Simulation summary

hybrid DFT (HSE06) gives the (010) Hg3Se2Te surface in Cc (film 20.0 angstroms in thickness) a theoretical direct band gap of 0.509 eV. hybrid DFT (HSE06) gives the (100) face of zinc cadmium telluride (Zn2CdTe3) in Cmc21 (film 13.1 angstroms in thickness) a theoretical direct band gap of 2.517 eV. HISS gives the (100) face of magnesium cadmium zinc selenide (Mg2CdZn2Se5) in Imm2 (film 6.2 angstroms in thickness) a theoretical direct band gap of 3.418 eV. As measured, bulk VYO4 (I41/amd) has a band gap of 3.8 eV. hybrid DFT (HSE06) predicts that the (101) scheelite-type VYO4 surface (film 9.1 angstroms in thickness) has a theoretical direct band gap of 4.836 eV. HISS+SOC predicts that the (11-20) SnSrTeO6 surface in P312 (film 10.7 angstroms in thickness) has a theoretical direct band gap of 4.397 eV. DFT (LDA) predicts that a 2D sheet of GeAsSe in C2/m (N = 2 layers) has a theoretical direct band gap of 0.429 eV. DFT (r2SCAN) predicts that the (010) Sr2SiO4 surface in Fddd (film 10.2 angstroms in thickness) has a theoretical direct band gap of 3.082 eV. hybrid DFT (HSE06) predicts that the (010) face of potassium sodium thallium oxide (KNaTl2O2) in Cm (film 3.5 angstroms in thickness) has a theoretical direct band gap of 2.510 eV.